Within r²SCAN ΔSCF on r²SCAN+rVV10 geometries, an I atom (bonded to Ti, and to Hf of the surface) of intact adsorbed TiI4 on amorphous HfO2 with 6.7 OH per nm² (coverage 0.84 per nm²) (remark: its lab check passed, but had no case like this; one small patch, and a learned potential made the glass) is found to have an E$_{B}$(I 3d5/2) (adsorbate-free surface E$_{vac}$ = 0, calibrated to one experimental line) of 623.44 eV.